Simulation summary

the gas-phase dissociation PH2(iPr) → PH(iPr) + H by PBE0-D3(BJ)//ωB97X-D3(BJ) (remark: not checked against measurements) => dissociation energy at 0 K 3.30 eV
loss of OH from TiO(OH)2 to give TiO(OH) in the gas phase by B2GP-PLYP-D3(BJ)//ωB97X-D3(BJ) (remark: not checked against measurements) => dissociation energy at 0 K 5.41 eV
gas-phase dissociation Ta(NMe2) → Ta + NMe2 by CCSD(T)//ωB97X-D3(BJ) (remark: not checked against measurements; an atom's spin-orbit lowering may be too small) => dissociation energy at 0 K 3.56 eV
the gas-phase dissociation Ru(C4H6)(CO) → Ru(C4H6) + CO, ligand: butadiene by CCSD(T)//ωB97X-D3(BJ) (remark: not checked against measurements; some of this molecule's thresholds have a large triples correction) => dissociation energy at 0 K 2.22 eV
loss of PH3 from NiCl2(PH3) to give NiCl2 in the gas phase by CCSD(T)//ωB97X-D3(BJ) (remark: not checked against measurements) => dissociation energy at 0 K 0.80 eV
gas-phase dissociation YCl2(NHMe) → YCl2 + NHMe by PBE0-D3(BJ)//ωB97X-D3(BJ) (remark: not checked against measurements) => dissociation energy at 0 K 3.88 eV
unimolecular decomposition of HfCl(NH2)(g) to Hf(NH2)(g) and Cl(g) by r2SCAN-D4//ωB97X-D3(BJ) (remark: not checked against measurements; the spin-orbit correction may lower a closed shell slightly too much) => dissociation energy at 0 K 5.31 eV
gas-phase dissociation RuCpCl(CO)2 → RuCp(CO)2 + Cl by B2GP-PLYP-D3(BJ)//ωB97X-D3(BJ) (remark: not checked against measurements) => dissociation energy at 0 K 3.34 eV